PBE0-D3(BJ) gives the gas-phase reaction RuF6 → RuF5 + F a Ru-F distance to the leaving ligand in the reactant of 1.808 Å, a total Wiberg-Mayer bond order to the leaving ligand of 0.74, a relaxed force constant of the bond that breaks of 181 N/m, a Bader charge on the leaving ligand in the reactant of -0.46 e and an electronic dissociation energy to unrelaxed fragments of 203 kJ/mol.